Q: What does GGA-PBEsol give for a (11-20)-oriented surface of hexagonal lanthanum oxysulfide (d_slab = 8.0 Å)?
A: The IP is 4.23 eV.

Task: estimate the DFT-LDA result for a (11-20)-oriented surface of A-type yttrium oxide (space group P-3m1) (d_slab = 5.5 Å).
Answer: IP 4.10 eV

Q: What does r2SCAN meta-GGA give for a (0 0 1)-oriented surface of monoclinic TaNO (space group C2/m) (d_slab = 19.2 Å)?
A: The IP is 6.26 eV.

Q: What does PBEsol+D3(BJ) give for a (0001)-oriented surface of α-quartz silica (d_slab = 9.2 Å)?
A: The IP is 8.39 eV.
In experiments on SiO2 (amorphous), the ionisation energy is 9.4 eV.

Task: estimate the PBE+D3(BJ) result for an ultrathin sheet of monoclinic HfZrS₄ (space group C2/m) (2 layers thick).
Answer: IP 6.34 eV

Task: estimate the HSE06@PBE result for a (11-20)-oriented surface of hexagonal cadmium selenide (d_slab = 10.8 Å).
Answer: IP 6.32 eV
In the lab, CdSe (wurtzite, P63mc) shows an ionisation energy of 6.5 eV.

Task: estimate the AM05 result for the (010) surface of Pb2SnSe2Te (space group Imm2) (12.4 Å film).
Answer: IP 4.22 eV

Q: What does GGA-PBE give for a (11-20)-oriented surface of hexagonal KHgSb (space group P6₃/mmc) (d_slab = 4.8 Å)?
A: The IP is 3.27 eV.

Task: estimate the r2SCAN+D3(BJ)-ATM result for a neutral Mg-on-Ti antisite in a sheet of MgTiO3 (30-atom cell) (remark: doubtful).
Answer: IP 4.84 eV

Q: What does RPBE give for a (0 1 0)-oriented surface of monoclinic InAlO₃ (space group Cc) (d_slab = 9.1 Å) (remark: doubtful: the cells may differ in a second way, such as a distortion that only some of them made, so their differences needn't come from the stated change)?
A: The IP is 6.45 eV.

Task: estimate the PBEsol+D3(BJ) result for a (1 1 0)-oriented surface of β-mercury sulfide (space group F-43m) (d_slab = 4.2 Å).
Answer: IP 5.61 eV
When HgS (phase not stated) is measured, the ionisation energy is 5.9 eV (photoelectric threshold).

Q: What does HSE06@PBE give for the (100) surface of GeSi2 (space group C2/m) (17.7 Å film, hydrogen-capped)?
A: The IP is 4.85 eV.

Task: estimate the r2SCAN meta-GGA result for the (10-10) surface of Ga5AlN6 (space group P31m) (4.8 Å film).
Answer: IP 5.77 eV

Q: What does GGA-PBEsol give for a (110)-oriented slab of cadmium telluride (CdTe) (about 12 Å thick, with sulfur in place of the outermost tellurium)?
A: The IP is 5.45 eV.

Task: estimate the DFT-LDA result for a (0001)-oriented surface of rhombohedral GaAlO₃ (space group R-3) (d_slab = 17.9 Å).
Answer: IP 6.95 eV

Q: What does HSE06@PBE give for an ultrathin sheet of rhombohedral boron nitride (4 layers thick) (remark: doubtful)?
A: The IP is 6.67 eV.

Task: estimate the r2SCAN+rVV10 result for an ultrathin sheet of monoclinic Bi₂Sb₂SeTe₅ (space group C2/m) (2 layers thick).
Answer: IP 4.96 eV

Task: estimate the HSE06@PBE result for an ultrathin sheet of 4H-tin disulfide (space group P6₃mc) (2 layers thick).
Answer: IP 7.27 eV
As measured, SnS2 (P-3m1) has an ionisation energy of 6.44 eV (single crystal, 300 K, slight surface contamination, possible band bending, XPS).

Task: estimate the TPSS result for a (10-10)-oriented surface of hexagonal lithium iodide (d_slab = 4.0 Å).
Answer: IP 6.70 eV
Experimentally, LiI (Fm-3m) has an ionisation energy of 7.3 eV (photoemission threshold).

Q: What does GGA-PBEsol give for a (1 0 0)-oriented surface of cubic germanium telluride (space group Fm-3m) (d_slab = 17.9 Å)?
A: The IP is 4.36 eV.

Q: What does r2SCAN meta-GGA give for a (11-20)-oriented surface of trigonal PbSbAsO₆ (space group P312) (d_slab = 7.8 Å)?
A: The IP is 7.56 eV.

Task: estimate the PBE+D3 result for the (11-20) surface of AlBN2 (space group R3m) (8.5 Å film).
Answer: IP 4.97 eV

Task: estimate the GGA-PBE result for a (0 0 1)-oriented surface of monoclinic nickel tungstate (NiWO₄) (space group P2/c) (d_slab = 7.4 Å).
Answer: IP 7.24 eV

Task: estimate the GGA-PBE result for a sheet of HfPtSe2Te2 (remark: doubtful: the cells may differ in a second way, such as a distortion that only some of them made, so their differences needn't come from the stated change).
Answer: IP 4.47 eV